DFT results

Formula & Symmetry & Theory & E_f [eV per atom] \\
\hline
hexagonal CGe3 & P-6m2, no. 187 & DFT-LDA & 0.6 \\
rhombohedral ordered GeS0.5Se0.5 & R-3m, no. 166 & optB88-vdW & -0.4 \\